Simulation summary

With HSE06 hybrid DFT, we obtain for an O vacancy near the interface of Al2O3 on Al0.25Ga0.75N(0001) (1.1 Å into the amorphous Al2O3 from interface 2, the N face, (000-1), of Al0.25Ga0.75N against Al2O3) (remark: one site in one model; shallow levels aren't counted; a nearby site is lower; a lower state of another sort isn't counted; the defect moves or rebonds away from this site; a lower structure may be missing) a q(EF = E_VBM), Al₀.₂₅Ga₀.₇₅N of 2 e and a q(EF = E_CBM), Al₀.₂₅Ga₀.₇₅N of 0.00 e.